Formula, Space group, Case, Method, Theoretical energy gap [eV]
K2Sr2Ge2O7, P-3, -, HSE, 4.45
PdAuIn, R3̄m, -, HSEsol+SOC, 0.00
ZrRhCuIn, -, "(110) film, about 9 Å thick, with Au for the outermost Cu", HSE12+SOC, 0.00
TaFeTe₂, P3m1, "free-standing 2D crystal, 3L", r2SCAN+D3(BJ), 0.00
LiBa2CuP2, P-6m2, "(11-20) surface, 6.4 Å film", GGA-PBEsol, 0.45
MgPt₂In, -, "(100)-oriented slab, ~8 Å thick ({110} of the parent tetragonal lattice), outermost In replaced by Cd", HSE, 0.00
YSc₄Ni₅, P4/mmm, -, GGA-PBEsol, 0.00
ordered PbS₀.₂Te₀.₈, C2/m, -, HSEsol+SOC, 0.17